GGA-PBE gives a slab model of the (001) surface of Ag$_{2}$Pd (film thickness ~9 Å, {110}-oriented with respect to the parent cubic axes, Li in place of the outermost Ag) a density of states at the Fermi level of 0.255 states/eV per atom.
GGA-PBEsol predicts that a nanosheet of ZrBr (zirconium monobromide) (R$\bar{3}$m) (N = 2 layers) (remark: doubtful) has a density of states within about 0.2 eV of the Fermi level of 0.203 states/eV per atom.